DFT results

| crystal | system | functional | remark | result |
|---|---|---|---|---|
| dried a-SiO2 with strained, exposed Si atoms and 1.4 free OH groups per nm² | N atom (bonded to 2 C and Hf) of intact adsorbed HfCp(NMe2)3, adsorbed at an areal density of 0.69/nm² | r²SCAN ΔSCF on r²SCAN+rVV10 geometries | not checked against measurements; one small patch, and a learned potential made the glass; the surface is metastable, as it has a lower form; partly dissociated, with a bond stretched by over 18% | nitrogen 1s core-electron binding-energy shift relative to N bonded to 2 C and Hf in gaseous HfCp(NMe2)3, averaged over 3 such atoms 1.42 eV; initial-state effect on the N 1s CLBE shift, referenced to N bonded to 2 C and Hf in HfCp(NMe2)3 vapor, mean over 3 such atoms 2.17 eV; final-state effect in the N 1s core-level binding energy shift with respect to N coordinated to 2 C and Hf in gas-phase (C5H5)Hf(NMe2)3, averaged over 3 such atoms -0.75 eV |
| fully strained Al0.25Ga0.75N on (0001) GaN | N atom (bonded to 3 Ga at 1.87 to 2.02 Å and 1 Al at 1.91 Å; 3.2 Å from the defect's centre; 1.0 Å into the Al0.25Ga0.75N from the interface at the Ga face (0001) of GaN) at an N vacancy (charge +3; 1.0 Å into the Al0.25Ga0.75N from the interface at the Ga face (0001) of GaN) in a stack | r²SCAN ΔSCF on HSE06 geometries | atoms' shifts narrowly missed their lab check; one small model of the interface; the alloy is an ordered stand-in | N 1s chemical shift relative to the same atom in the absence of the defect 1.24 eV |